DFT results

- Ba2Bi3SbO12 (space group P-31m): HSE06 calculated band gap with spin-orbit coupling 3.02 eV
- GaRhSrGe (space group Pnma), treated as non-magnetic: r²SCAN energy of formation -0.66 eV/atom
- Zn3Tl2Se4 (space group P-4m2): r2SCAN+rVV10 density 6.85 g/cm³, cohesive energy 2.94 eV/atom
- Ti5Ba2O9 (space group P4/mmm): r²SCAN density 5.56 g/cm³, energy above competing phases 41 meV/atom, cohesive energy 6.46 eV/atom, states at Fermi level 0.24 per eV per atom
- half-Heusler NiMgSb: HSE06 calculated band gap 0.00 eV
- AlSb2 (space group Cmc21), (010) surface: r2SCAN+rVV10 surface energy 0.17 J/m2
- MnMg4O5 (space group I4/m): r2SCAN+U shear modulus 116 GPa, Young's modulus 281 GPa
- LaPrSn6 (space group P4/mmm): r²SCAN bulk modulus 60 GPa
- Al2GaNb (space group I4/mmm): r²SCAN density 5.70 g/cm³, energy above competing phases -12 meV/atom, cohesive energy 4.58 eV/atom, states at Fermi level 0.09 per eV per atom
- Tl2Hf2C (space group P6_3/mmc): r²SCAN density 13.00 g/cm³, energy above competing phases 87 meV/atom, cohesive energy 5.39 eV/atom, states at Fermi level 0.30 per eV per atom
- Sr3P2H4 (space group R-3m): r2SCAN+rVV10 energy of formation -0.78 eV/atom
- L12 cerium trialuminide: r²SCAN volume 20.4 Å³/atom